Simulation summary

MgHgTe₂ (Pmn2₁, orthorhombic)
functional: TASK
hole effective mass mh* harmonically averaged over directions: 0.425 m0

LuWN3 (P21/m)
functional: MS0
hole effective mass mh* harmonically averaged over directions: 0.724 m0

Fr₂AgBiCl₆ (Fm-3m, cubic)
functional: r2SCAN+D3(BJ)-ATM
hole effective mass mh* harmonically averaged over directions: 0.439 m0

Pb₆S₅Te (C2/m, monoclinic)
functional: r2SCAN-L
remark: doubtful
hole effective mass mh* harmonically averaged over directions: 0.168 m0

Li₂LaAlTe₄ (P2/m, monoclinic)
functional: r²SCAN
hole effective mass mh* harmonically averaged over directions: 0.458 m0

BSiPN₄ (R3, rhombohedral)
functional: PBEsol
hole effective mass mh* harmonically averaged over directions: 1.140 m0
modulus of rigidity (Hill average): 84.96 GPa
VRH-averaged elastic modulus E: 225.1 GPa
elastic stiffness coefficient c11: 442.8 GPa
elastic stiffness coefficient c12: 123.0 GPa

CsLiCdTe₂ (I-4m2, tetragonal)
functional: WC
hole effective mass mh* harmonically averaged over directions: 0.373 m0

CaSnCl4 (C2/m)
functional: LDA
remark: doubtful
hole effective mass mh* harmonically averaged over directions: 1.072 m0

BaAu₂TiTe₄ (I222, orthorhombic)
functional: r²SCAN
hole effective mass mh* harmonically averaged over directions: 0.460 m0

WMo₂S₄Te₂ (Cm, monoclinic)
functional: r2SCAN+D3(BJ)
hole effective mass mh* harmonically averaged over directions: 0.968 m0
modulus of rigidity (Hill average): 32.57 GPa
VRH-averaged elastic modulus E: 80.57 GPa
Hill-averaged Poisson ratio: 0.237

Al₄PAs₂Sb (I-4, tetragonal)
functional: mTASK
hole effective mass mh* harmonically averaged over directions: 0.313 m0

Gd₆TeO₁₂ (R-3, rhombohedral)
functional: PBEsol+SOC
hole effective mass mh* harmonically averaged over directions: 2.049 m0
largest on-site spin moment: 6.733 μB
magnitude of the largest atomic orbital magnetic moment: 0.016 μB

Al₃PAs₂ (P3m1, trigonal)
functional: HLE17
hole effective mass mh* harmonically averaged over directions: 0.337 m0

SnN₃Cl (P2₁/m, monoclinic)
functional: r²SCAN
hole effective mass mh* harmonically averaged over directions: 0.800 m0

BePb₃S₄ (C2/m, monoclinic)
functional: GAM
remark: doubtful
hole effective mass mh* harmonically averaged over directions: 0.838 m0

KCuC₂ (P4/mmm, tetragonal)
functional: SG4
hole effective mass mh* harmonically averaged over directions: 1.042 m0
modulus of rigidity (Hill average): 17.24 GPa
VRH-averaged elastic modulus E: 44.24 GPa
elastic stiffness coefficient c11: 28.33 GPa
elastic stiffness coefficient c12: 12.94 GPa